Calculated properties

| Compound | Case | Functional | Remark | Result |
|---|---|---|---|---|
| hydroxylated α-cristobalite SiO₂(101) (single silanols, 4.9 OH/nm²) | reaction Mg-O-H* + ZnEt2 → Mg-O-ZnEt* + C2H6 (next cycle's ligand exchange; following O-H* + MgCp2 → O-Mg(C5H5)* + CpH and then O-Mg(C5H5)* + H2O → O-Mg(OH)* + CpH; the grafted Mg is bonded to two O and one OH of the surface), simulation cell of area 1.63 nm² | transition-state theory on r²SCAN+rVV10 | this method missed its lab check on barriers; other bonds change too; the starting surface has a lower form | base-10 log of the elementary-step rate constant, in s⁻¹, from the adsorbed initial state at 100 °C 11.1; base-10 log of the elementary-step rate constant, in s⁻¹, from the adsorbed initial state at 200 °C 11.4; base-10 log of the elementary-step rate constant, in s⁻¹, from the adsorbed initial state at 300 °C 11.6; base-10 log of the elementary-step rate constant, in s⁻¹, from the adsorbed initial state at 400 °C 11.8 |
| H-passivated Si(100)-2×1 surface made up of H–Si–Si–H dimers | band of the antisymmetric deformation of CH3 bonded to O (4 modes per cell) at the reacting site after the step Si-H* + SiPh(OMe)3 → Si-SiPh(OMe)2* + MeOH, simulation cell of 1.2 nm² | PBEsol | not checked against measurements; the product may have lower forms; rough, from few k-points | IR intensity per cell summed over both in-plane directions 18 km/mol |
| a Si dangling bond (backed by one Ge, one O and one Si) near the interface of HfO2/SiO2 on Si0.75Ge0.25(001) strained to Si | 0.6 Å into the Si0.75Ge0.25 from interface 1, the upper (001) face of Si0.75Ge0.25 against SiO2, total charge 0, reaction: Si-H + H2S → Si-SH + H2 | HSE06 + transition-state theory with a kT/h prefactor | one path at one site in one model; an end point may not be fully relaxed; the products have a lower arrangement; not checked against measurements | log10 k_−1 (k_−1 in s⁻¹, reverse step, ZPE-corrected) at 125 °C -16.9; log10 k_−1 (k_−1 in s⁻¹, reverse step, ZPE-corrected) at 400 °C -4.5 |
| reaction Sc(Me-amd)Cp2(g) + 15/8 SiH2Cl2(g) → ScSi(s) + 5/2 CpH(g) + 7/8 SiHCl3(g) + 3/2 HCN(g) + 17/8 H2(g) + 1/4 N2(g) + 9/8 HCl(g) | Me-amd: N,N'-dimethylacetamidinate | CCSD(T) with measured sublimation enthalpies and rev-vdW-DF2's formation energy of the solid | - | ΔHr at 298 K 6.00 eV |
| monoclinic HfO₂ | substitutional indium on the hafnium site neighboring a copper interstitial, charge -1, spin 1/2, about C1 symmetry, nucleus: Hf with 7 O at 2.07 to 2.28 Å and 1 Cu at 2.69 Å, 2.69 Å from the atom with the most spin | HSE06 | hardly checked against measurements for such a metal; this charge is never the stable one; the orbital term is left out, and may be large; the isotropic part lacks core polarization | isotropic component of the ¹⁷⁷Hf hyperfine tensor -0.35 MHz; dipolar ¹⁷⁷Hf hyperfine coupling constant T (A∥ = a_iso + 2T) 3.48 MHz |
| amorphous In-Zn oxide (In:Zn = 5:1) | In atom (bonded to 6 O; 3.76 Å from the defect) at an O vacancy (charge +2; the missing O was bonded to 3 In; nearest metals In at 2.1 Å, In at 2.1 Å, In at 2.7 Å, Zn at 3.0 Å and In at 3.8 Å) | r2SCAN | not checked against measurements; a learned potential made the glass; without the cell's charged background, about 0.2 eV higher per unit of positive charge; with the core hole its sign may differ | initial-state contribution to the In 1s binding energy shift from the average over In atoms in the defect-free film -0.04 eV; initial-state In 1s core-level binding energy shift relative to the same atom in the defect-free structure 0.07 eV |
| hydroxylated α-Al2O3(1-102), with 4.1 terminal OH and 4.1 bridging OH per nm² | C atom (bonded to O and 2 C; one of 2 alike) of intact adsorbed acetylacetone (enol), coverage 0.82 per nm² | r²SCAN on r²SCAN+rVV10 geometries | at best metastable, as a reacted form is lower; less sure, as electrons probably drifted into a level that the hole pulls down | atoms-in-molecules (AIM) charge on C with the core vacancy present and its charge counted -0.29 e; ΔN_Bader of the adsorbate (core-hole state minus ground state, overestimates charge transfer) 0.23 |
| gas-phase dissociative ionization e⁻ + Rh(iPr-amd)(C2H4) → Rh(C2H4)⁺ + iPr-amd + 2 e⁻ | iPr-amd: N,N'-diisopropylacetamidinato | B2GP-PLYP-D3(BJ)//ωB97X-D3(BJ) | not checked against measurements | Eth (thermochemical, 0 K) 10.65 eV |